DFT results

| formula | symmetry | theory | computed band gap [eV] |
|---|---|---|---|
| PtNiSi₂ | P2₁, #4 | DFT-PBE | 0.0 |